Computed values

amorphous InGaZnO₄ quenched at 3 K/ps, Ga atom (bonded to 4 O; to 5 O without the defect; 2.27 Å from the defect) at an O vacancy holding one H (charge -1; as H on metal; the missing O was bonded to 2 Ga and 2 Zn; nearest metals Zn at 1.3 Å, Zn at 1.6 Å, Ga at 2.3 Å, In at 2.8 Å and Ga at 3.2 Å) by r²SCAN (remark: not checked against measurements; a learned potential made the glass; it may ionize in a larger cell; metals trap two of the electrons, and in HSE06 such forms are almost never as stable as charge +1; without the cell's charged background, about 0.2 eV higher per unit of positive charge; with the core hole its sign may differ) => Ga 1s binding energy shift without final-state effects, relative to the Ga average in the defect-free film 0.15 eV, initial-state contribution to the Ga 1s binding energy shift, referenced to the same atom with no defect present 0.18 eV